Simulation summary

r²SCAN+U predicts that VZrO4 in P21/c has an antiferromagnetic transition temperature of 38 K, a T_ord (mean field) of 59 K, a Curie–Weiss temperature of 50 K, a width of the magnon spectrum of 58 meV, a maximum magnon velocity of 3.6 km s⁻¹ and a minimum spin-wave velocity of 1.8 km s⁻¹.
DFT (r2SCAN) gives Al3CuIr2Sc3 in P-62m an absorptive part of the interband relative permittivity at 0.5 eV of 49, an absorptive part of the interband relative permittivity at 0.75 eV of 42, an absorptive part of the interband relative permittivity at 1 eV of 42, an absorptive part of the interband relative permittivity at 1.25 eV of 28, an absorptive part of the interband relative permittivity at 1.5 eV of 22 and an absorptive part of the interband relative permittivity at 2 eV of 22.
DFT (r2SCAN) predicts that Al3Ni2La2 in C2/m has a shear modulus G of 40.9 GPa, a modulus of elasticity in tension of 105 GPa, a Poisson coefficient of 0.29, a density of 5.71 g/cc, a bulk modulus B of 82.1 GPa and a universal anisotropy index (5G_V/G_R + K_V/K_R − 6) of 0.56.
DFT (r2SCAN) predicts that Sn2ZrSc3C2 in P3m1 has a C 2p orbital occupancy per atom of 3.5 and a centroid of the occupied C 2p PDOS (E_F = 0) of -2.47 eV.
DFT (r2SCAN) gives Pt6Ni5Mo in Immm a Mo local moment of -0.10 μ_B.
DFT (r2SCAN) gives InNi4Zr in F-43m a shear modulus G of 74.1 GPa, a modulus of elasticity in tension of 195 GPa, a Poisson coefficient of 0.32, a density of 9.06 g/cc, a bulk modulus B of 180 GPa and a universal anisotropy index (5G_V/G_R + K_V/K_R − 6) of 0.29.
r²SCAN+rVV10 gives Ca2Sn2Bi3 in C2/m a shear modulus G of 15.5 GPa, a modulus of elasticity in tension of 41.0 GPa, a Poisson coefficient of 0.32, a density of 6.94 g/cc, a bulk modulus B of 37.9 GPa and a universal anisotropy index (5G_V/G_R + K_V/K_R − 6) of 0.99.
DFT (r2SCAN) predicts that SnNbSc in P4/nmm has an absolute local spin moment on Sc including SOC of 0.24 μ_B and a net μ_spin (SOC) of 0.56 μB per formula unit.
DFT (r2SCAN) gives SrNiSn in P4/nmm a real part of the relative permittivity at 633 nm of -1.3 and an imaginary part of the relative permittivity at 633 nm of 12.
DFT (r2SCAN) predicts that RuNiMnGe in F-43m has a shear modulus G of 78.7 GPa, a modulus of elasticity in tension of 209 GPa, a Poisson coefficient of 0.33, a density of 9.25 g/cc, a bulk modulus B of 204 GPa and a universal anisotropy index (5G_V/G_R + K_V/K_R − 6) of 0.74.
DFT (r2SCAN) gives V6Cr5Rh in Immm a density of states at the Fermi level of 0.60 per eV per atom.
r²SCAN+rVV10 gives C10H12N2O in P-1 an energy separation between the two highest valence bands of 0.02 eV.